Simulation summary

compound  space group  system  method  calculated direct band gap [eV]
HfZrO₄ (hafnium zirconate)  P4̄m2  +0.8% strain applied along the [001] axis  HSE06@PBE  6.420
GaBAs₂  P4̄m2  -  HSE06@PBE  1.369